First-principles data

compound, theory, D_calc [g/cm³], energy above the convex hull of competing phases [meV/atom], E_coh per atom [eV atom⁻¹], total density of states (TDOS) at E_F [per eV per atom]
testibiopalladite (PdSbTe), r2SCAN, 8.17, -34, 3.34, 0.44